First-principles data

At the r2SCAN+U level, MnHf(AsO4)2 (space group I-4m2, #119) (for T = 300 K) shows a median free path (heat carriers) of 27 nm, a median speed (heat carriers) of 3.1 km/s and a median lifetime (heat carriers) of 8.7 ps.

According to r²SCAN, VAl10 (space group Fd-3m, #227) (for T = 600 K) has a median free path (heat carriers) of 9.2 nm, a median speed (heat carriers) of 3.9 km/s and a median lifetime (heat carriers) of 1.8 ps.

According to r2SCAN+U, Cu2ScCrO4 (space group P-3m1) (at 300 K) has a median free path (heat carriers) of 99 nm, a median speed (heat carriers) of 3.9 km/s and a median lifetime (heat carriers) of 26 ps.

At the r²SCAN level, SrMg2S3 (space group P-3m1, #164) (for T = 300 K) shows a median free path (heat carriers) of 9.9 nm, a median speed (heat carriers) of 2.7 km/s and a median lifetime (heat carriers) of 4.5 ps.